Computed values

With r²SCAN, we obtain for Nb2Mn3Si (No. 194) (remark: the magnetic order is undecided) a largest site-resolved magnetic moment of 2.11 μB, a μ_0M_s of 0.00 T, an absolute value of the spin polarization at EF of 0.00 % and an energy by which FM order is favored over the best competing order of -42 meV per magnetic atom.
Calculations on NiV2Cl6 (No. 12) with r2SCAN+U yield a largest site-resolved magnetic moment of 2.48 μB, a μ_0M_s of 0.00 T and an energy by which FM order is favored over the best competing order of -23 meV per magnetic atom.
Calculations on Ag2InSbO6 (No. 2) with r2SCAN+rVV10 (remark: the magnetic order is undecided) yield a largest site-resolved magnetic moment of 0.19 μB, a μ_0M_s of 0.01 T, an absolute value of the spin polarization at EF of 1 % and an energy by which FM order is favored over the best competing order of -2 meV per magnetic atom.
Calculations on Sc7N (No. 194) with r²SCAN (remark: the magnetic order is undecided) yield a largest site-resolved magnetic moment of 0.45 μB, a μ_0M_s of 0.00 T, an absolute value of the spin polarization at EF of 0.00 % and an energy by which FM order is favored over the best competing order of 0.0 meV per magnetic atom.